First-principles data

[r2SCAN] TaRhSn (F-43m): elastic constant (C11) = 273 GPa, elastic constant (C12) = 135 GPa, elastic constant (C44) = 81.8 GPa
[r2SCAN] monoclinic HgBiYO4 (C2/m): nearest neighbours (Hg–O) = 1.98 Å, nearest neighbours (Bi–O) = 2.27 Å, nearest neighbours (Y–O) = 2.29 Å
[r2SCAN+U] triclinic CoLa8BaSi6O26 (P1): electrons per atom (filled shells, Ba 5p) = 5.9, band centre from the valence band top (filled shells, Ba 5p) = -10.07 eV, electrons per atom (filled shells, La 5d) = 1.1, band centre from the valence band top (filled shells, La 5d) = -2.56 eV, electrons per atom (filled shells, La 4f) = 0.2, band centre from the valence band top (filled shells, La 4f) = -1.60 eV
[HSE06] AgTiF6 (P-1): calculated band gap = 2.95 eV